First-principles data

1. Na6Cu3Ti2GeO12 (space group No. 12): derived from displacements and Berry phases for the dielectric response (r2SCAN+U) frequency of the softest polar mode 148 cm^-1
2. FeTi6SbO16 (space group No. 47): derived from displacements and Berry phases for the dielectric response (r2SCAN+U) frequency of the softest polar mode 54 cm^-1
3. MnTi2O6 (space group Pnnm): derived from displacements and Berry phases for the dielectric response (r2SCAN) frequency of the softest polar mode 121 cm^-1
4. AlCrV2O8 (space group No. 12): derived from displacements and Berry phases for the dielectric response (r2SCAN+U) frequency of the softest polar mode 271 cm^-1